Formula, System, Functional, Remark, "Log10 of the rate of crossing the barrier in s⁻¹ (from the gas at 1 Torr, per free site, 400 °C)", "Log10 of the rate of crossing the barrier in s⁻¹ (from the gas at 1 Torr, per free site, 600 °C)", "Log10 of the rate of crossing the barrier in s⁻¹ (from the gas at 1 Torr, per free site, 800 °C)", "Log10 of the rate of crossing the barrier in s⁻¹ (from the gas at 1 Torr, per free site, 1000 °C)"
hydrogen-covered silicon (110) surface, "reaction SiH4(g) + H* → SiH3* + H2(g) (exchange with a surface group; the molecule's Si atom gives one of its own H atoms to the leaving group, and takes the surface's) at a surface Si atom, 1.25 nm² surface cell", transition-state theory on rev-vdW-DF2//r2SCAN+rVV10, not checked against measurements, -10.0, -6.3, -3.9, -2.3